Simulation summary

Q: What does r2SCAN+rVV10 give for a full inhibitor layer of pyridine (bound by pyridine → pyridine*) on bare Ru(0001) (1.57 nm² cell, 2.5 molecules per nm²)?
A: The mean C–Ru bond distance between adsorbate and surface is 2.27 Å, the mean N–Ru bond distance between adsorbate and surface is 2.14 Å, the mean Bader charge summed over the atoms of a molecule's largest adsorbed fragment is -0.67 e and the change in cell dipole moment relative to the uninhibited surface, positive with the positive end outward is 1.15 e Å.